| formula | symmetry | functional | result |
|---|---|---|---|
| CuCoLa2 | P4/mmm | r²SCAN | optical dielectric constant (real part, 633 nm) 4.8; ε_2 at 633 nm 15 |
| FeAgSi2O6 | C2/c | r²SCAN+U shifted to the HSE06 gap | n(589 nm) at 15° from c 1.87; RI at 589 nm (along b) 1.90; refractive index at 589 nm for light polarized at 32° to a 1.91 |
| LiBrO3 | P21 | r²SCAN + spin-orbit coupling | valence-band spin splitting 5 meV; spin splitting of the conduction band 18 meV |
| Cu2TlRbBr4 | I222 | r²SCAN+rVV10 | abs(C_Q) for Br 147 MHz; highest Br NQR frequency 75.7 MHz |
| Nb7Te12 | C2/m | r²SCAN+rVV10 | net magnetic moment μ 0.00 Bohr magnetons per atom |
| VY3B7 | Cmcm | r²SCAN | C11 335 GPa; C12 82.2 GPa; C13 72.1 GPa; C22 314 GPa; C23 83.3 GPa; C33 375 GPa |
| Pd3Te4 | R-3m | r²SCAN+rVV10 | C11 123 GPa; C12 62.5 GPa; C13 43.4 GPa; C33 72.4 GPa; C44 27.3 GPa; C14 13.6 GPa |
| Sr6N3BrF2 | P-3m1 | r²SCAN | Br-site V_zz 9.00 ×10²¹ V/m²; η_Q(Br) 0.00; abs(C_Q) for Br 67.2 MHz; highest Br NQR frequency 33.6 MHz; F-site V_zz -1.17 ×10²¹ V/m²; η_Q(F) 0.00 |
| InAuS | P21/c | r²SCAN + spin-orbit coupling | valence-band spin splitting 0.00 meV; spin-splitting coefficient α_VB 0.00 eV Å; spin splitting of the conduction band 0.00 meV; conduction band spin splitting parameter α_c 0.00 eV Å |
| Ba3Ag2Ga2 | C2/m | r²SCAN | 450 nm reflectance 39 %; 550 nm reflectance 46 %; 633 nm reflectance 50 %; 650 nm reflectance 50 % |
| Zr4Ag5 | I4/mmm | r²SCAN | optical dielectric constant (real part, 633 nm) 0.06; ε_2 at 633 nm 24 |
| Zn2Ra2FrF9 | R3m | r²SCAN + spin-orbit coupling | valence-band spin splitting 5 meV; spin splitting of the conduction band 0.00 meV |
| Sn2Cu2ScY | P3m1 | HSE06 | calculated energy gap 0.00 eV |
| K2Mn2C12O12·2H2O | P21/c | r²SCAN+rVV10 | number of electrons in occupied 2p states per C atom 2.1; DOS-weighted average of E − E_VBM over occupied C 2p states -6.67 eV; number of electrons in occupied 2p states per O atom 4.8; DOS-weighted average of E − E_VBM over occupied O 2p states -5.08 eV |
| CsLu2CuS4 | Cmcm | r²SCAN | distance to the convex hull 26 meV atom⁻¹; cohesive energy E_c 4.96 eV atom⁻¹; D_calc 6.02 g/cm³ |
| PtMnLi4O6 | C2 | r²SCAN+U | effective mass of holes at 2° to the c-axis 2.9 m₀; effective mass of holes in the b direction 3.2 m₀; hole eff. mass (2° from bc-plane normal) 4.2 m₀ |